Task: estimate the revTPSS result for Zr2TiN3 (space group I4/mmm) (remark: doubtful: it includes the strain energy of another functional's geometry).
Answer: formation energy -1.8 eV atom⁻¹

Q: What does PBE give for La2Ag4MgTl (space group No. 123)?
A: The formation energy is -0.3 eV atom⁻¹.

Task: estimate the RPBE result for BaMgBiCl (space group No. 129).
Answer: formation energy -1.2 eV atom⁻¹

Task: estimate the PBE result for Sr4SbNbS8 (space group C2/m).
Answer: formation energy -1.4 eV atom⁻¹

Task: estimate the PBEsol result for CaTaO3 (space group No. 221).
Answer: formation energy -2.9 eV atom⁻¹

Q: What does PBEsol give for Ni2CuSn (space group No. 156) (remark: doubtful: it includes the strain energy of another functional's geometry)?
A: The formation energy is -0.1 eV atom⁻¹.

Task: estimate the PBE result for InLiO (space group P4/mmm).
Answer: formation energy -1.1 eV atom⁻¹

Q: What does LDA give for SrNbPS6 (space group No. 149)?
A: The formation energy is -0.9 eV atom⁻¹.

Task: estimate the WC result for GeSnO4 (space group No. 115).
Answer: formation energy -1.5 eV atom⁻¹

Task: estimate the PBEsol result for Hf2N2O (space group No. 139) (remark: doubtful).
Answer: formation energy -2.2 eV atom⁻¹

Task: estimate the WC result for SnPdTe2S2 (space group No. 10) (remark: doubtful: it includes the strain energy of another functional's geometry).
Answer: formation energy -0.2 eV atom⁻¹

Task: estimate the PET-OMat-S (machine-learned potential) result for MnFe3Pt2Pd2 (space group Pmmm).
Answer: formation energy -0.1 eV atom⁻¹

Task: estimate the SevenNet-0 (machine-learned potential) result for CsAg2I3 (space group No. 63).
Answer: formation energy -0.8 eV atom⁻¹

Q: What does PBE give for Li2FeO2 (space group No. 164) (remark: doubtful: it includes the strain energy of another functional's geometry)?
A: The formation energy is -1.4 eV atom⁻¹.

Task: estimate the PET-OMat-S (machine-learned potential) result for IrRu2 (space group No. 140).
Answer: formation energy 0.4 eV atom⁻¹

Task: estimate the SCAN result for NaRu3Si2 (space group No. 191) (remark: doubtful: it includes the strain energy of another functional's geometry).
Answer: formation energy -0.1 eV atom⁻¹

Task: estimate the PET-OMat-S (machine-learned potential) result for Zn7Cu3 (space group No. 5).
Answer: formation energy -0.1 eV atom⁻¹

Task: estimate the SevenNet-0 (machine-learned potential) result for HfZr2NbO8 (space group C222).
Answer: formation energy -3.2 eV atom⁻¹

Q: What does LAK give for Na2O6IBr (space group No. 8) (remark: doubtful: it includes the strain energy of another functional's geometry)?
A: The formation energy is -0.9 eV atom⁻¹.

Task: estimate the r2SCAN result for Sr2ZrGeO6 (space group No. 225).
Answer: formation energy -3.1 eV atom⁻¹

Q: What does PBE give for Sr3Ir2S7 (space group No. 12) (remark: doubtful: it includes the strain energy of another functional's geometry)?
A: The formation energy is -0.9 eV atom⁻¹.

Task: estimate the PET-OMAD-S (machine-learned potential) result for AlSc2GaN4 (space group No. 12).
Answer: formation energy -1.4 eV atom⁻¹

Q: What does PET-OMat-S (machine-learned potential) give for Ta3Mo3Ga2C4 (space group No. 156)?
A: The formation energy is -0.4 eV atom⁻¹.

Task: estimate the rev-vdW-DF2 result for rock-salt PbSe (space group Fm-3m).
Answer: formation energy -0.6 eV atom⁻¹
Experiment gives it a formation enthalpy of -102.9 kJ/mol (298 K).

Task: estimate the rev-vdW-DF2 result for Ge2SbScTe5 (space group No. 156).
Answer: formation energy -0.4 eV atom⁻¹

Task: estimate the PBE result for Ga4PAs3 (space group No. 25).
Answer: formation energy -0.4 eV atom⁻¹

Task: estimate the WC result for BaSrZr2O6 (space group No. 225).
Answer: formation energy -3.5 eV atom⁻¹

Q: What does LDA give for SbAsV2O8 (space group P1)?
A: The formation energy is -2.2 eV atom⁻¹.

Q: What does PBE give for Ba2ZrSnO6 (space group Fm-3m)?
A: The formation energy is -2.8 eV atom⁻¹.

Q: What does SCAN give for K2TlBiCl6 (space group Fm-3m) (remark: doubtful: it includes the strain energy of another functional's geometry)?
A: The formation energy is -1.5 eV atom⁻¹.

Q: What does PET-OMat-S (machine-learned potential) give for Co2PtPdSi4 (space group No. 6)?
A: The formation energy is -0.6 eV atom⁻¹.

Task: estimate the PBE result for Li6SiWO8 (space group P-42m).
Answer: formation energy -2.0 eV atom⁻¹